First-principles data

With PET-OMat-S (machine-learned potential), we obtain for In6P4SbAs (space group Pm) a longitudinal sound velocity v_l (polycrystalline) of 4.230 km s⁻¹, a shear sound speed (polycrystalline) of 2.371 km s⁻¹ and a Debye characteristic temperature from elastic data of 257.3 K.